Computed values

wurtzite gallium nitride in P63mc, no. 186, Fe–P complex (Fe(Ga)–P(N)), charge +1, spin 2, about C3v symmetry, nucleus: Fe with 3 N at 1.91 Å and 1 P at 2.22 Å, part of the defect and with the most spin / PBEsol on HSE06 geometries (remark: transition-metal guests' couplings missed their lab check; may be spin-contaminated; the orbital term is left out, and may be large) / isotropic ⁵⁷Fe hyperfine coupling a -8.87 MHz / axial ⁵⁷Fe hyperfine coupling b (A∥ = a + 2b) -3.65 MHz